Calculated properties

CsKNiI4 (cesium potassium nickel iodide) [P2_1/m] | r2SCAN+U+rVV10 | nearest neighbours (Ni–I): 2.58 Å | nearest neighbours (K–I): 3.54 Å | nearest neighbours (Cs–I): 3.80 Å
SrSn3I8 (strontium tin iodide) [R-3m] | r2SCAN + SOC | valence spin splitting: 0.00 meV | valence spin splitting coefficient α: 0.00 eV Å | conduction spin splitting: 0.00 meV | conduction spin splitting coefficient α: 0.00 eV Å
Rh4Sn3Te (rhodium tin telluride) [Pm] | r²SCAN | permittivity at 633 nm (ε1): 5.3 | permittivity at 633 nm (ε2): 23
PtSn5 [I4/mcm] | r²SCAN | mean Bader basin volume (Pt): 23.1 Å³ | mean Bader basin volume (Sn): 26.1 Å³